Computed values

| Compound | Space group | System | Functional | Remark | Result |
|---|---|---|---|---|---|
| reaction Ni(tmeda)(C2H5)Cl* → Ni(tmeda)(C2H4)Cl* + H* on Al-terminated NiAl(100) | - | tmeda: tetramethylethylenediamine | RPBE//rev-vdW-DF2 | this method puts whole depositions too far uphill; a bond is so stretched that an adsorbate may be little more than its pieces; a pose with a barely broken bond is lower | reaction energy for separately adsorbed reactants and products -0.84 eV |
| beta-Ga2O3 | - | In–Mg complex (In_Ga–Mg_Ga), charge 0, spin 1/2, on the Ga site with 6 O at a mean 2.00 Å and the Ga site with 6 O at a mean 2.00 Å, about C1 symmetry, nucleus: Ga with 6 O at 1.93 to 2.09 Å, 2.09 Å from the atom with the most spin | hybrid DFT (HSE06) | - | ⁶⁹Ga nuclear quadrupole coupling eQV_zz/h 20.1 MHz; EFG asymmetry (Vxx − Vyy)/Vzz 0.29; N↑ − N↓ in the atom's Voronoi cell -0.006 electrons; s contribution to the site's PAW-sphere spin magnetisation -0.003 electrons; site-projected net spin of p character (PAW sphere) -0.005 electrons |
| clean rutile SnO2 (110) surface | - | ordered monolayer of the carboxylic acid C12H24O2 (R-COOH → RCOO* + H*, R = undecyl, H* on a surface anion), grafting density 4.66 molecules/nm², 2 per simulation cell | optB88-vdW on rev-vdW-DF2 geometries | this kind of calculation missed its lab check; sensitive to the slab's thickness; such changes were mostly too negative; not every molecule is bonded to the surface; protons moved, so the layer isn't quite the equation's product | ΔΦ (vacuum level shift, no band bending) -2.08 eV |
| monoclinic ZrO2 | - | C–C complex (C_O–C_O), charge +1, at a 3-fold site of O, C1 symmetry, local vibrational mode: the only one, mainly a stretch of C-C | RPBE at r²SCAN's lattice | its lab check passed, but had no case like this | harmonic wavenumber 1617 cm⁻¹ |
| hafnium adatom on copper (110) | - | - | r²SCAN+rVV10 | - | d_min(adatom–Cu) at the saddle point of the lowest-energy hopping path 2.45 Å; Δz from the clean surface's topmost atom, at the saddle point of the hop with the lowest activation energy 1.13 Å; Bader charge at the saddle point of the lowest-barrier hop 1.23 e; absolute Hirshfeld spin moment of the adatom at the saddle point of the easiest hop 0.00 μB |
| Al(111) (clean surface) | - | Cl atom (bonded to W, and to Al of the surface; one of 4 alike) of intact adsorbed WCl5, surface coverage 0.91 nm⁻² | PBEsol ΔSCF on r²SCAN+rVV10 geometries | not checked against measurements; may be in another magnetic state | Cl 2p3/2 BE shift (after adding the work function of the surface without adsorbates, reference: Cl attached to H in HCl vapor) -4.68 eV |
| O-vacancy defect near the HfO2(100) (orthorhombic)/SiO2 (amorphous) interface | - | 0.7 Å into the orthorhombic HfO2 from interface 1, total charge +2, reaction: H in the O vacancy + H on a nearby anion → the vacancy + H2 | HISS + transition-state theory with a kT/h prefactor | one path at one site in one model; not checked against measurements | log₁₀ of the forward reaction rate (s⁻¹) including zero-point energy at 125 °C -1.4; log₁₀ of the forward reaction rate (s⁻¹) including zero-point energy at 400 °C 4.7; log10(k_rev/s⁻¹) with zero-point energy correction at 125 °C 10.2; log10(k_rev/s⁻¹) with zero-point energy correction at 400 °C 11.5 |
| decomposition of surface-bound SiHCl3 to surface-bound SiCl3 and H on Si-terminated PtSi(011) (b < a < c) bearing an F precoverage of 5.1 per nm² | - | simulation cell of 1.58 nm² in the surface plane | RPBE//rev-vdW-DF2 | the reactant is unbound in this method, so this means little | forward barrier Ea,fwd, referenced to the adsorbed reactant 1.30 eV |
| transition state in the aqueous cleavage of the Si-H bond of SiH-H on an edge of a ten-atom cage cut from silicon and capped with H, as on a (100) face (a cluster model of silicon) by F⁻ with NH4⁺ | - | 3 further explicit waters, etchant at 1 mol/L, its parts already together, direct path with no adduct; at this point: Si-F forms, Si-H breaks and H transfer | ωB97M-V/SMD//B3LYP-D4 | - | bond order (Wiberg) of the Si–H linkage to the departing fragment 0.27; IAO charge on the central Si atom 0.64 e; IAO charge q(H) of the leaving atom -0.25 e; WBI(Si–F, forming) 0.44 |
| Ga dangling bond (backed by two As and one O) with Mg in place of the Ga near the interface of Al2O3 on cation-terminated In0.5Ga0.5As(001) | - | 0.4 Å inside In0.5Ga0.5As from interface 1, the cation-terminated top In0.5Ga0.5As (001) surface capped by Al2O3 | HISS | one site in one model; a hybrid's energy for a metal is a doubtful reference; not checked against measurements | passivation reaction energy (negative if exothermic) exchanging atoms with hcp Mg and α-Ga (Fermi level at mid-gap of In0.5Ga0.5As) -1.56 eV |
| α-quartz SiO2(0001) with a bare, siloxane-reconstructed surface | - | etch step (*O)SiF3 + Cl2(g) → *OCl + SiClF3(g) (Cl2 breaking the last Si-O back bond; once the site has reacted with 3 HF), periodic slab with a lateral area of 1.44 nm² | HSE06-D3(BJ)//r²SCAN+rVV10 with a ωB97M-V cluster correction | not checked against measurements | energy change on adsorption of the intact reactant (negative if bound) -0.24 eV; E_rxn (non-interacting products minus non-interacting reactants) 1.40 eV; energy change on forming the adsorbed products from the separated reactants 1.16 eV; desorption energy of the gas-phase product 0.25 eV |
| bare monoclinic HfO2(-111) | - | etch step *HfCl + HCl(g) → *HfCl-Cl + H (on 1 O), where Cl is shared with Hf (HCl splitting its H-Cl bond; once the site has reacted with 1 HCl), 1.31 nm² cell | ωB97M-V//r²SCAN+rVV10 | not checked against measurements; a higher saddle may lie on the way; a lower path may exist; other bonds change too; the product isn't quite the equation's; the saddle covers only a later part of the step; the saddle covers only part of the step | Ea,rev 0.29 eV |
| clean, dimerized Si0.5Ge0.5(100) with p(2x2) dimer buckling | - | surface Si atom (bonded to Si and 2 Ge, and to I of the adsorbate; 0.7 Å below the adsorbate-free surface's top heavy atom) beside intact adsorbed SiH2I2, surface coverage 0.82 nm⁻² | PBEsol ΔSCF on r²SCAN+rVV10 geometries | its lab check passed, but had no case like this; one random arrangement of the alloy; at best metastable, as a reacted form is lower | Si 2p3/2 binding energy (referenced to the vacuum level of the adsorbate-free surface, calibrated to one measured line) 104.72 eV; Si 2p3/2 binding energy shift relative to the substrate peak 0.42 eV |
| O-site F in amorphous In-Ga mixed oxide ([In]:[Ga] = 3:1) | - | site mean | HSE06 (relaxed in HSE06) + transition-state theory with r²SCAN prefactors | a learned potential made the glass; not checked against measurements; a lower hop is often missed; one hop doesn't show how mobile it is | log₁₀(k/s⁻¹) for the lowest-barrier F hop to another site, q = +1, 100 °C -10.4; log₁₀(k/s⁻¹) for the lowest-barrier F hop to another site, q = +1, 250 °C -3.6; log₁₀(k/s⁻¹) for the lowest-barrier F hop to another site, q = +1, 400 °C 0.1 |
| bixbyite In2O3 | Ia-3 | Na on In's site, C2-symmetric In site, charge -2, no free-carrier scattering, 1e20 defects/cm³ | PBEsol (partly with r²SCAN force constants) + T-matrix and Boltzmann transport | the same calculation in r2SCAN missed its lab check on dopants that give free carriers; the defect's scattering is probably a little low; the change in the bonds probably reaches beyond the atoms calculated | phonon thermal conductivity kph at 300 K for a Casimir length of 20 nm 3.35 W/(m·K); phonon thermal conductivity kph at 300 K for a Casimir length of 100 nm 5.54 W/(m·K); phonon thermal conductivity kph at 300 K for a Casimir length of 1000 nm 9.25 W/(m·K) |
| WN | Pm-3m | Re migration by the interstitial mechanism | DFT (r2SCAN) | - | q_Bader(Re) at the transition state 0.83 e; magnetic moment of Re at the transition state 0 μB; relaxation volume at the saddle point 12.8 Å3; d_min(Re-N) at the TS 2.10 Å; d_min(Re-W) at the TS 2.66 Å |
| Ge (Fd-3m) with Zn on 0.781% of the Ge sites (3.4×10²⁰ cm⁻³) | - | periodic array of neutral dopants, at the undoped r2SCAN lattice, no spin-orbit coupling, conduction band edge taken at L | TASK on r²SCAN geometries | the same calculation in HSE06 missed its lab check; the mass is rough, as the band is strongly mixed | optical (conductivity) effective mass of holes 0.284 m₀; unscreened plasma frequency 1.82 eV |
| GaAl3P4 | P-43m | interstitial W, an ordered alloy | r²SCAN with HSE06 band edges | a lower state may be missing; spin-orbit coupling matters here, and is left out; less sure for a partly filled d or f shell | ε(2+/+) − Ev 0.67 eV; Ec − ε(2+/+) 1.64 eV; ε(+/0) − Ev 1.27 eV; Ec − ε(+/0) 1.04 eV |
| NiSi | Pnma | Os migration by the interstitial mechanism, axes b < a < c | DFT (r2SCAN) | - | q_Bader(Os) at the transition state -2.13 e; magnetic moment of Os at the transition state 0 μB; relaxation volume at the saddle point 25.9 Å3; d_min(Os-Si) at the TS 2.24 Å; d_min(Os-Ni) at the TS 2.47 Å |
| P atom replacing Mo at the coincident-lattice interface between tetragonal MoSi2(110) and the (0001) face of Ti | - | Γ = 1/0.71 atoms/nm², 4:9 interface supercell, twisted by 0.1°, Ti lattice strained 2.8% and 2.5% | DFT (PBEsol) | the same calculation in r2SCAN missed its lab check; an idealized interface, with no sites tried inside the Ti; the conductor would break within itself first | ΔW_sep per solute atom (Rice-Wang), solute on the MoSi2 fracture surface, negative for embrittlement 0.57 eV |
| amorphous 2:3:1 indium-gallium-zinc oxide | - | O atom (bonded to 2 In and 1 Ga; 3.11 Å from the defect) at interstitial H (charge -1; as a hydroxyl; nearest metals Ga at 2.3 Å, Zn at 2.5 Å, Zn at 2.8 Å, Ga at 2.9 Å and In at 2.9 Å) | DFT (r2SCAN) | not checked against measurements; a learned potential made the glass; it may ionize in a larger cell; metals trap two of the electrons, and in HSE06 such forms are almost never as stable as charge +1; without the cell's charged background, about 0.2 eV higher per unit of positive charge; with the core hole its sign may differ | initial-state O 1s core-level shift (CLS) from the mean O binding energy in the defect-free film -0.35 eV; O 1s binding energy shift in the initial-state approximation, relative to the same atom without the defect -0.36 eV |
| rock-salt MgO | - | substitutional B on the Mg site, trigonal C_3v center, charge q = 0 | PBEsol at r²SCAN's lattice | - | average distance between the defect B atom and 3 neighboring O atoms 1.532 Å |
| Er substituting for Al at the 180° domain wall on (11-20) in wurtzite AlN | - | armchair polarity-inversion boundary, defect charge 0, one per 107 Å² of interface, migration without kinks or bulging | HSE06 on r²SCAN+rVV10 geometries | not checked against measurements | easier-direction activation barrier for a domain-wall step across the defect 1.834 eV; energy barrier for the DW to step through the point defect, hard direction of motion 1.835 eV; overall migration barrier of the domain wall past the defect in the easier direction 2.127 eV; overall migration barrier of the domain wall past the defect in the harder direction 2.127 eV; clean-wall barrier for an equal wall area 2.017 eV |
| 2H-MoTe2 | P63/mmc | Sr on Mo's site | r²SCAN+rVV10 | - | nearest-neighbour Sr–Te distance, charge state -2 3.00 Å; Sr displacement from the ideal lattice site, charge state -2 0.05 Å |